Si(100)-(2×1), with one F on each dimer atom, etch step (*Si)CF3 → *SiF + CF2(g) (CF2 leaving; once the site has reacted with 2 F2; C in place of the reacting Si atom), 1.18 nm² cell by RPBE//r2SCAN+rVV10 (remark: r2SCAN+rVV10 missed its lab check on barriers; a lower path may exist; other bonds change too; the saddle covers only part of the step) → Ea 1.19 eV, overall reaction barrier, taken as the greatest climb from any state to a later one on the energy profile including desorption 1.26 eV
SiO2(101) surface (α-cristobalite) bearing 4.9 OH/nm² as single silanols, reaction O-H* + SiH4 → O-SiH3* + H2 (first ligand exchange), 1.63 nm² cell by r2SCAN+rVV10 (remark: this method missed its lab check on barriers) → ΔE‡ (from the adsorbed state) 1.58 eV, apparent activation energy (TS relative to the separated reactants) 1.36 eV, Eb,rev referenced to the adsorbed products 2.30 eV, energetic span of the reaction path, desorption included (largest rise from any state to a later one) 1.58 eV